First-principles data

RPBE + transition-state theory with a kT/h prefactor predicts that the •Si≡O3 defect near the interface of SiO₂ on Si-strained Si₀.₅Ge₀.₅(001) (3.6 Å into the amorphous SiO2 from interface 2, total charge 0, reaction: Si-H + H2O → Si-OH + H2) (remark: one path at one site in one model; an end point may not be fully relaxed; the products have a lower arrangement; not checked against measurements) has a log10 of the zero-point-corrected reverse rate per second (at 125 °C) of -10.2 and a log10 of the zero-point-corrected reverse rate per second (at 400 °C) of -0.5. RPBE + transition-state theory with a kT/h prefactor gives a Si dangling bond bonded to two C atoms and one N atom near the interface between nitrided SiO2 and 4H-SiC(11-20) (0.6 Å into the 4H-SiC from interface 1, total charge 0, reaction: Si• + H2O → Si-OH + H) (remark: one path at one site in one model; the bonds that change differ from those named; not checked against measurements) a log10 of the zero-point-corrected reverse rate per second (at 125 °C) of 5.2 and a log10 of the zero-point-corrected reverse rate per second (at 400 °C) of 8.6.